Simulation summary

According to r2SCAN, platinum interstitial in amorphous Si₂N₂O (charge +3, mean over cells' lowest sites) (remark: this method missed its lab check; a learned potential made the glass; charge or spin leaves the guest in some cells; the guest binds to a flaw of the glass in some cells) has a first-neighbour distance of the Pt atom of 2.02 Å.